Simulation summary

One H2 molecule in amorphous ZrSiO4 (at one cell's lowest site, centred 2.55 Å from the nearest atom of the undisturbed glass, closest contact H to O 2.43 Å) was studied in r²SCAN on r²SCAN+rVV10 geometries (remark: not checked against measurements; a learned potential made the glass), where its solution energy (relative to the free gas, negative if bound) equals 0.03 eV.
An Au atom occupying an Y lattice site (Au_Y) in cubic yttrium oxide (Ia-3) (on the 24d site with 6 O neighbours at a mean 2.28 Å) was studied in DFT-r2SCAN, where its Q_Bader(Au), q = -4 equals -0.69 e.
A B interstitial (B_i) in wurtzite aluminum nitride (charge +3) was studied in r²SCAN + T-matrix (remark: not checked against measurements; the defect's scattering is probably a little low; a charged defect's resonance can depend on the cell's size), where its lowest-lying phonon scattering resonance frequency, phase-shift derived, sharp or broad equals 5.4 THz.
[VOF(OH)2(H2O)]⁻(aq) (distorted trigonal bipyramidal, doublet) was studied in B3LYP-D4/C-PCM with no outer waters, where its length of the O–H bond to the most positive H atom equals 0.972 Å, its zero point energy EZP equals 145.7 kJ mol⁻¹ and its CN of V equals 5.
The recoil ejection of N from the surface of GaN(0001), with H on three in four of the top Ga atoms (kick along the outward normal to the N atom, which has 4 N-Ga bonds to the surface and lies 2.31 Å below the highest atom, 1.05 nm² cell at 0 K) was studied in r²SCAN molecular dynamics (remark: not checked against measurements), where its threshold recoil energy equals 11.6 eV and its threshold recoil energy divided by the unrelaxed removal energy equals 1.40.
Within G0W0 from r²SCAN + r²SCAN relaxation energies, a P atom occupying a Be lattice site (P_Be) in wurtzite beryllium oxide (P63mc) (remark: an unsure finite-size correction; the host's gap may be too narrow; not converged with the cell's size; not checked against measurements) is found to have a (5-/3-) level relative to the valence band maximum of 9.90 eV.
sulfur outdiffusion at the silicon-terminated (111) surface of C54 TiSi2 (axes a < b < c, 1.5 S atoms/nm², from its most stable site 2.15 to 4.3 Å deep to that up to 2.15 Å deep) was studied in rev-vdW-DF2 (remark: not checked against measurements; the clean surface is partly reconstructed; metastable, as a structure with a displaced host atom lies over 1 eV lower; the saddle leads to a state with a displaced host atom; not the effective barrier, as the route passes a lower minimum that would trap the atom), where its transition-state energy relative to the initial state, excluding zero-point energy equals 0.12 eV.
A Zn atom (neighbours O at 1.96, 2.03, 2.03 and 2.09 Å; nearest metal Zn at 2.71 Å; 3.99 Å from the defect) at an O vacancy (charge +2; the missing O was bonded to 1 In and 2 Ga; nearest metals In at 2.0 Å, Ga at 2.3 Å, Ga at 2.5 Å, Ga at 3.5 Å and Ga at 3.7 Å) in amorphous multicomponent oxide with In, Ga and Zn cations in a mole ratio of 2:3:1 was studied in DFT-r2SCAN (remark: such values missed their lab check; a learned potential made the glass; includes a lasting rearrangement of the glass), where its ⁶⁷Zn NQCC (C_Q) equals -17.3 MHz and its quadrupolar asymmetry parameter ηQ equals 0.57.
An O atom (bonded to 3 Ga; 3.28 Å from the defect) at interstitial H (charge -1; as a hydroxyl; nearest metals Ga at 2.4 Å, In at 2.5 Å, In at 2.6 Å, Ga at 3.1 Å and In at 3.2 Å) in amorphous InGaO_x (In/Ga = 1/1) was studied in LAK on r²SCAN geometries (remark: such values missed their lab check; a learned potential made the glass; metals trap two of the electrons, and in HSE06 such forms are almost never as stable as charge +1; includes a lasting rearrangement of the glass), where its C_Q(¹⁷O) equals 4.49 MHz.
H migration at Ru(0001) (toward the bulk) (the most weakly bound atom of an adsorbed layer of 10.5 H atoms/nm² (6 per cell), with the others left on the surface, from its most stable site up to 2.15 Å deep to that 2.15 to 4.3 Å deep) was studied in BEEF-vdW on rescaled rev-vdW-DF2 geometries (remark: not checked against measurements; not the effective barrier, as the route passes a lower minimum that would trap the atom), where its transition-state energy relative to the initial state, excluding zero-point energy equals 0.66 eV.
Within DFT (LDA), antipolar orthorhombic (Pbca) HfO2 with Al on 3.12% of the cation sites and H on 1.56% of the anion sites (stress-free, one quasi-random Hf31AlO63H cell) (remark: not checked against measurements) is found to have a short lattice constant of the pseudocubic cell of 4.939 Å, a bpc (apc ≤ bpc ≤ cpc) of 4.985 Å and a longest pseudocubic lattice constant of 5.162 Å.
A Ga atom (bonded to 5 O; 3.82 Å from the defect) at interstitial H (charge -1; as a hydroxyl; nearest metals Ga at 2.4 Å, Ga at 2.4 Å, Ga at 2.5 Å, Ga at 3.0 Å and Ga at 3.2 Å) in Ga2O3 in the amorphous state was studied in LAK on r²SCAN geometries (remark: such values missed their lab check; a learned potential made the glass; metals trap two of the electrons), where its ⁷¹Ga QCC (C_Q) equals 21.9 MHz.